Calculated properties

[harmonic transition-state theory on optB88-vdW//rev-vdW-DF2] elementary step CH3CHCHC* → CH2CHCHC* + H* over the silicon-terminated (021) facet of C49-phase TiSi2 (axis convention a < c < b) (remark: the same calculation in rev-vdW-DF2 missed its lab check on barriers): log10 of the forward rate constant in s⁻¹ (200 °C) = -1.1, log10 of the forward rate constant in s⁻¹ (300 °C) = 1.4, log10 of the forward rate constant in s⁻¹ (400 °C) = 3.2, log10 of the backward rate constant in s⁻¹ (300 °C, per site at unit coverages) = 1.9
[RPBE ΔSCF on r2SCAN+rVV10 geometries] p(2×1)-O/Mo(110) (0.5 ML, threefold hollow), Ga atom (bonded to 3 C, and to O of the surface) of intact adsorbed GaEt3, areal coverage of 0.89 per square nanometer (remark: not checked against measurements; at best metastable, as a reacted form is lower): core-level Ga 2p3/2 binding-energy shift (relative to Ga bonded to 3 C in gaseous GaEt3, after adding the adsorbate-free surface's work function) = -1.91 eV
[r2SCAN meta-GGA] β-silicon nitride, O interstitial defect next to C replacing N (O(i)–C(N)), charge +1, Cs symmetry, atom: the defect's C, with 1 O and 2 Si as neighbours: single-atom (Einstein) wavenumber (stiffest axis, with all other atoms held) = 1295 cm-1, single-atom (Einstein) wavenumber (middle axis, with all other atoms held) = 909 cm-1, single-atom (Einstein) wavenumber (softest axis, with all other atoms held) = 401 cm-1
[r2SCAN+rVV10] adatom of S on free-standing puckered monolayer SnS (remark: an unsure charge correction; such values missed their lab check): transition level above valence band (+2/0) = -0.19 eV, transition level below conduction band (+2/0) = 2.06 eV, transition level relative to the vacuum level (+2/0) = -5.14 eV